Simulation summary

When monoclinic Sc$_3$AsOS (P2$_1$/m) is calculated with r²SCAN, the ε$_2$^inter(0.5 eV) is 53, the ε$_2$^inter(0.75 eV) is 22, the ε$_2$^inter(1 eV) is 14, the ε$_2$^inter(1.25 eV) is 7.9, the ε$_2$^inter(1.5 eV) is 5.7 and the ε$_2$^inter(2 eV) is 5.5.
We ran r2SCAN+U on Na3In2CrO6 (C2/m) and found that its heat of formation is -2.0 eV atom⁻¹.